Computed values

When N substituting for C (4-fold site) in HfC (P63mc) (1 in 16) is calculated with DFT (r2SCAN) (remark: doubtful), the net spin moment of the cell is 1 μB.
When a neutral Rb interstitial in RbKTiCl6 (F-43m) (36-atom cell) is calculated with DFT (r2SCAN), the net spin moment of the cell is 1 μB and the largest spin moment on one atom is 0.264 μB.